First-principles data

We ran r2SCAN on CdHg$_2$Te$_3$ in P-3m1, trigonal and found that its heat of formation is -0.16 eV atom⁻¹. When Na$_2$TlNbO$_4$ in I-42m, tetragonal (+2% biaxial (110) strain at constant perpendicular cell length) is calculated with HSE06, the calculated band gap is 4.58 eV. When PbHgTe2 in Amm2 (at 4 GPa) is calculated with HSE06, the calculated band gap is 0.00 eV. We ran PBEsol on Ag$_4$Ni$_4$Bi in I4/mmm, tetragonal and found that its elastic stiffness constant C$_{13}$ is 112.8 GPa, its elastic stiffness constant C$_{33}$ is 187.4 GPa, its elastic stiffness constant C$_{44}$ is 47.47 GPa, its largest local spin magnetic moment μ$_{spin}$ is 0.043 μB, its ν (Hill average) is 0.369 and its polycrystalline P-wave velocity is 4.127 km s⁻¹. We ran mBEEF on ordered CuIn0.25Ga0.25Al0.5S2 in #38 (under uniaxial strain of +1% in the [100] direction) and found that its calculated direct band gap is 1.131 eV. When SnZr2Te3Se3 in P3m1 is calculated with r²SCAN-L, the mean density of states in a window of roughly ±0.2 eV centred on E$_F$ is 0.201 states/eV per atom. We ran r2SCAN on Ru4Pt2NiAl7 in C2/m (remark: doubtful: it includes the strain energy of another functional's geometry) and found that its heat of formation is -0.92 eV atom⁻¹. We ran EAM (force field) on W$_2$Pd$_2$AgAu in Imma, orthorhombic (under an applied pressure of 8 GPa) and found that its mean atomic volume is 15.8 A^3/atom.